{"formula": "InGa6AlN8", "sg": "F-43m", "case": "neutral N interstitial, 32-atom cell", "xc": "EV93", "net spin moment of the cell [μB]": 1, "largest spin moment on one atom [μB]": 0.436}
{"formula": "wolframite-type ScTaO4", "case": "copper replacing scandium, 1 in every 4 substituted", "xc": "DFT (PBEsol)", "net spin moment of the cell [μB]": 2, "largest spin moment on one atom [μB]": 0.930}